Simulation summary

A (100)-oriented surface of Ca4Fe9O17 (C2, #5) (top layer half a layer of O, then FeO and, on the other side, top layer half a layer of O, then Ca) was studied in r²SCAN, where its mean surface energy equals 1.24 J/m² and its mean tensile surface stress averaged over directions equals 0.5 N/m.

A (01-12)-oriented surface of Ba4PtO6 (R-3c, #167) (top layer half a layer of Ba, then O) was studied in r²SCAN (remark: The ionisation energy lies outside the usual range, so it may be wrong), where its mean surface energy equals 0.88 J/m² and its mean tensile surface stress averaged over directions equals 0.9 N/m.

Within r2SCAN+rVV10, a (101)-oriented surface of AgCu2SbTe4 (I-42m, #121) (top layer Ag, then Te and, on the other side, top layer Te, then Cu, Te and Sb) is found to have a mean surface energy of 0.49 J/m² and a mean tensile surface stress averaged over directions of 0.0 N/m.

A (103)-oriented surface of Mn3Ge5 (P-4n2, #118) (top layer Ge, then Ge and Ge) was studied in r²SCAN, where its mean surface energy equals 0.88 J/m² and its mean tensile surface stress averaged over directions equals 0.4 N/m.

A (001)-oriented surface of LaZn2InAl (I-4m2, #119) (top layer La, then Zn and, on the other side, top layer Zn, then InAl) was studied in r²SCAN, where its mean surface energy equals 1.40 J/m² and its mean tensile surface stress averaged over directions equals 0.0 N/m.

A (001)-oriented surface of U4Al7Si5 (I4/mmm, #139) (top layer 4 Al, then 4 Al and, on the other side, top layer Si, then 3 Al) was studied in r²SCAN, where its mean surface energy equals 1.50 J/m² and its mean tensile surface stress averaged over directions equals 0.7 N/m.

Within r²SCAN, a (110)-oriented surface of Mg17GaAl11 (Cm, #8) (top layer half a layer of Mg, then 2 Mg and 2 Al and, on the other side, top layer half a layer of Mg, then GaAl) is found to have a mean surface energy of 0.79 J/m² and a mean tensile surface stress averaged over directions of 1.2 N/m.

A (011)-oriented surface of Li2CoSnS4 (Pc, #7) (top layer 0.5 Li (out of LiS), then S and, on the other side, top layer Li0.5S (out of LiS), then CoS) was studied in r²SCAN, where its mean surface energy equals 0.50 J/m², its filled surface states above valence top equals 0.42 eV, its empty surface states below conduction bottom equals 0.61 eV and its mean tensile surface stress averaged over directions equals 0.1 N/m.

Within r²SCAN, a (001)-oriented surface of Sr3YMg4 (P4/mmm, #123) (top layer Sr, then Mg and, on the other side, top layer Mg, then Sr, Mg and Y) is found to have a mean surface energy of 0.62 J/m² and a mean tensile surface stress averaged over directions of 0.6 N/m.

Within r²SCAN, a (01-12)-oriented surface of ZnNi4O8 (R-3m, #166) (top layer 2 O, then ZnNi2 and, on the other side, top layer O, then Ni2O2) is found to have a mean surface energy of 1.05 J/m² and a mean tensile surface stress averaged over directions of 2.1 N/m.

A (100)-oriented surface of La2Au4Zn3Al (P-4m2, #115) (top layer LaAu2ZnAl, then LaAu2Zn2 and, on the other side, top layer LaAu2Zn2, then LaAu2ZnAl) was studied in r²SCAN, where its mean surface energy equals 1.08 J/m² and its mean tensile surface stress averaged over directions equals 0.9 N/m.

Within r2SCAN+rVV10, a (110)-oriented surface of Ag3InGa2Se6 (I-4, #82) (top layer 3 Se, then Ag3In2Ga and, on the other side, top layer Se, then Ag3Ga3Se4) is found to have a mean surface energy of 0.47 J/m² and a mean tensile surface stress averaged over directions of 0.7 N/m.

Within r2SCAN+rVV10, the (101) surface of Ba3SnO (Imma) (ending in half a plane of Ba over Ba2O2 and, on the other side, ending in half a plane of Ba over Ba2Sn2) is found to have a mean surface energy of 0.80 J/m² and a mean tensile surface stress averaged over directions of 0.6 N/m.

Within r²SCAN, the (111) surface of CuVO3 (Im-3) (ending in Cu2O2 (out of Cu4O6) over 3 O and, on the other side, ending in Cu2O4 (out of Cu4O6) over 3 O) is found to have a mean surface energy of 0.59 J/m² and a mean tensile surface stress averaged over directions of -0.6 N/m.

Within r²SCAN, a (100)-oriented surface of G-phase Nb6Co16Si7 (top layer 4 Co, then 4 Co and Nb and, on the other side, top layer Nb4Si3, then 4 Co) is found to have a mean surface energy of 2.77 J/m² and a mean tensile surface stress averaged over directions of 2.3 N/m.

The (110) surface of ErNi4Au (F-43m) (ending in 2 Ni over ErNi2Au and, on the other side, ending in ErNi2Au over 2 Ni) was studied in r²SCAN, where its mean surface energy equals 1.94 J/m² and its mean tensile surface stress averaged over directions equals 1.7 N/m.

A (110)-oriented surface of Hf3Si2 (P4/mbm, #127) (top layer Hf, then 2 Hf and, on the other side, top layer Si, then Hf2Si2) was studied in r²SCAN, where its mean surface energy equals 2.41 J/m² and its mean tensile surface stress averaged over directions equals 2.2 N/m.

Within r²SCAN, a (101)-oriented surface of LaCoGe3 (I4mm, #107) (top layer La, then Ge and, on the other side, top layer Ge, then Ge and Co) is found to have a mean surface energy of 1.25 J/m² and a mean tensile surface stress averaged over directions of 1.6 N/m.

The (210) surface of Ba4TiAs4 (P-43n) (ending in BaAs (out of Ba5As) over Ba4As (out of Ba5As), BaAs, BaAs5, Ti, Ba5As (out of Ba5As2) and Ba2As5 and, on the other side, ending in As (out of Ba5As2) over Ba, As, Ba (out of Ba5As), Ti, 4 Ba (out of Ba5As) and As) was studied in r2SCAN+rVV10, where its mean surface energy equals 0.80 J/m², its filled surface states above valence top equals 0.46 eV, its empty surface states below conduction bottom equals 0.70 eV and its mean tensile surface stress averaged over directions equals 0.3 N/m.

A (101)-oriented surface of BaSc2Bi2S (P4/mmm, #123) (top layer ScS, then Bi and, on the other side, top layer Bi, then BaSc) was studied in r2SCAN+rVV10, where its mean surface energy equals 0.65 J/m² and its mean tensile surface stress averaged over directions equals 1.3 N/m.

A (001)-oriented surface of TiAuGa2 (P4/mmm, #123) (top layer TiAu, then 2 Ga and, on the other side, top layer 2 Ga, then TiAu) was studied in r²SCAN, where its mean surface energy equals 1.71 J/m² and its mean tensile surface stress averaged over directions equals 2.3 N/m.

A (20-1)-oriented surface of Ca3Ga2Ge4O14 (C2, #5) (top layer O, then Ge and, on the other side, top layer O, then Ca and O) was studied in r²SCAN, where its mean surface energy equals 1.06 J/m², its filled surface states above valence top equals 0.63 eV and its mean tensile surface stress averaged over directions equals -0.3 N/m.

A (10-10)-oriented surface of ScRhAs (P-62m, #189) (top layer half a layer of Rh, then As and, on the other side, top layer half a layer of Rh, then ScRhAs) was studied in r²SCAN, where its mean surface energy equals 1.53 J/m² and its mean tensile surface stress averaged over directions equals 2.3 N/m.

A (10-11)-oriented surface of Ba6Ga5O (R-3c, #167) (top layer Ga, then Ga, Ba, Ba, Ga and Ba and, on the other side, top layer Ba, then Ba and O) was studied in r²SCAN, where its mean surface energy equals 0.65 J/m² and its mean tensile surface stress averaged over directions equals 0.5 N/m.